Simulation summary

In3Al2As3P2 in Cm was studied in DFT-HSE06, where its ΔEf equals -0.46 eV per atom.
MgCd3Te4 in P3m1 was studied in DFT-r2SCAN, where its lowest zone-centre optic mode frequency (negative when imaginary) equals 24.39 1/cm, its κl,avg (300 K) equals 5.001 W/(m K), its in-plane (⊥ c) lattice thermal conductivity at 300 K equals 5.335 W/(m K) and its average κL at 300 K (isotopically pure) equals 5.096 W/(m K).
Within DFT-r2SCAN, ordered Ni4Sn0.5Ge0.5 in C2/m (lattice fixed to that of Pd8SnGe) is found to have a lowest zone-centre optic mode frequency (negative when imaginary) of 38.35 1/cm.
VTiSi2C4 in P3m1 was studied in MACE-MPA-0 (machine-learned potential), where its modulus of rigidity (Hill average) equals 71.45 GPa, its Hill Young's modulus EH equals 187.2 GPa, its single-crystal elastic constant C11 equals 290.8 GPa, its single-crystal elastic constant C12 equals 110.7 GPa, its single-crystal elastic constant C13 equals 88.49 GPa and its single-crystal elastic constant C33 equals 322.2 GPa.
Within DFT-PBEsol, Cs2TiIBr4Cl in I4mm is found to have a cell volume per atom of 34.4 A^3/atom.
Within r²SCAN+rVV10, Cr4Se5S3 in Cm is found to have a reciprocal of the direction-averaged inverse hole effective mass of 1.930 m_0, a modulus of rigidity (Hill average) of 24.57 GPa, a Hill Young's modulus EH of 62.94 GPa, a maximum zone-centre vibrational frequency of the computational cell of 475.0 1/cm, a mixing enthalpy with respect to P63/mmc CrS2 and P63/mmc CrSe2 of 0.988 meV/atom and an isotropic Poisson ratio (VRH) of 0.281.
CsRbGeBr2Cl2 in I4mm was studied in DFT-r2SCAN (remark: doubtful: the cell and its end members may not have kept one structure), where its mixing enthalpy with respect to I4mm CsRbGeBr4 and I4mm CsRbGeCl4 equals 21.20 meV/atom.
MnNiIrPt in Pmmm (on the lattice of VNiIrPt) was studied in DFT-HSE06, where its net magnetic moment μ equals 1.44 Bohr magnetons per atom.
Within SevenNet-0 (machine-learned potential), Ti5MoCN5 in P3m1 is found to have a bulk modulus B0 of 279 GPa.
MgSiO3 post-perovskite in Cmcm (-1% uniaxial strain along [010]) was studied in DFT-HSE06, where its theoretical minimum direct band gap equals 7.101 eV. Experiment gives unstrained MgSiO3 (enstatite, Pbca) a band gap of 8.8 eV (300 K, normal-incidence specular reflectance).
Li2Ba2ZrS5 (lithium barium zirconium sulfide) in C2/m (under biaxial strain of -0.5% in the (001) plane) was studied in DFT-PBEsol, where its cell volume per atom equals 22.4 A^3/atom.
Within DFT-PBEsol, ScAlGa intermetallic in Cmcm is found to have an isotropic aggregate VP of 6.085 km s⁻¹, a polycrystalline shear wave velocity of 3.550 km s⁻¹ and a Debye temperature from elastic constants of 448.8 K.
Ag2PAsO6 in P-1 was studied in DFT-PBEsol, where its cell volume per atom equals 12.0 A^3/atom.
In4Al2AsSb5 in P3m1 (+2% biaxial strain in the (0001) plane) was studied in DFT-r2SCAN (remark: doubtful: the gap is so narrow that the bands may be crossed or inverted), where its theoretical VBM–CBM gap equals 0.06 eV.
Within DFT-r2SCAN, CsRbLi3Br5 (cesium rubidium lithium bromide) in Cm is found to have a reciprocal of the direction-averaged inverse hole effective mass of 1.346 m_0.
famatinite Cu3SbS4 in I-42m was studied in DFT-HSE06 (remark: doubtful), where its theoretical VBM–CBM gap equals 0.44 eV. Measurements on it find a band gap of 0.74 eV (famatinite, 298 K).
Within r²SCAN+D4, Rb2Cd2F4BrCl in I4mm is found to have a static relative permittivity of 5.0.
Hf2ZrS6 (hafnium zirconium sulfide) in Cm (uniaxial strain ε = -1% along [100]) was studied in r²SCAN0, where its cell volume per atom equals 22.7 A^3/atom.
Within r²SCAN+D3(BJ), Zn2Al2Se5 (zinc aluminum selenide) in P-3m1 is found to have a ΔEf of -0.80 eV per atom.
Within DFT (LDA), ScTiPt2 in P4/mmm (on the lattice of ScTiNi2) is found to have a theoretical VBM–CBM gap of 0.00 eV.
ZnAl2O4 spinel in Fd-3m (-3% biaxial strain in the (110) plane, other dimensions held) was studied in SCAN0, where its theoretical minimum direct band gap equals 7.534 eV.
alpha-tin monosulfide (under biaxial strain of +2% in the (100) plane) was studied in DFT-HSE06 (remark: doubtful: the result may owe much to the strain of another method's geometry), where its theoretical minimum direct band gap equals 1.782 eV. Measurements on unstrained SnS (orthorhombic, Pnma) find a smallest direct gap of 1.3 eV (approximate).
Within DFT-PBEsol, BaSrCa2O2S2 in P3m1 is found to have a cell volume per atom of 23.9 A^3/atom.
chalcopyrite copper gallium sulfide was studied in DFT-PBEsol, where its bulk modulus B0 equals 87 GPa. Experiment gives CuGaS2 (I-42d) a bulk modulus of 94 GPa (chalcopyrite).